Calculated properties

GGA-PBEsol predicts that Ti2CuAl5 in Cmmm has a room-temperature resistivity of 10 μΩ cm.

r²SCAN gives Al<sub>4</sub>N<sub>3</sub>As in Pmm2, no. 25 (in the unit cell of Ga<sub>4</sub>N<sub>3</sub>As) a mean nearest-neighbour (NN) spacing of 2.018 Å and an average first-shell bond length around the Al site of 1.990 Å.

r²SCAN predicts that CdGa<sub>2</sub>PbAs<sub>4</sub> in I-42m, no. 121 has a theoretical density of 6.020 g/cm^3, a mean nearest-neighbour (NN) spacing of 2.531 Å, an a of 5.903 Å, a c-axis length of 12.01 Å and a Pb-site bond length averaged over the 4 nearest neighbours of 2.702 Å.

rVV10 predicts that titanium trisulfide (TiS<sub>3</sub>) in P2<sub>1</sub>/m, no. 11 has a frequency of the highest optical mode at Γ in the computed cell of 530.6 cm^-1.